Simulation summary

(100) face of rhodium with one boron atom incorporated substitutionally in its first atomic layer, B moves off-site on relaxation by BEEF-vdW on rescaled rev-vdW-DF2 geometries (remark: the same calculation in rev-vdW-DF2 missed its lab check on pure metals) → substitution energy (B taken from gaseous BH3 minus 3/2 H2, Rh returned to solid Rh) -0.95 eV, segregation energy (from the like site 3.7 Å deep, negative if this site is favored) -1.28 eV